[PBEsol] CoPdNi2 (R3m, rhombohedral), +2.4% equibiaxial strain in (0001), other strain components zero: density of states within about 0.2 eV of the Fermi level = 1.305 states/eV per atom, mean Fermi velocity = 2.645 10⁵ m/s, spin polarisation near the Fermi level = -71.56 %, largest spin moment on one atom = 1.876 μB, energy relative to the unstrained cell = 20.26 meV/atom, mean in-plane stress, positive in tension = 10.77 GPa
[PBEsol] Ba3NP (P63/mmc, hexagonal): hole mass (harmonic mean over directions) = 0.277 m_e
[SevenNet-l3i5 (machine-learned potential)] MgRh5 (P-62m, hexagonal) (remark: without LO-TO splitting): top optical phonon = 268 cm⁻¹
[rigid-ion Morse (force field)] Sr3GeO5 (P-43m, cubic): volume = 17.4 Å³ per atom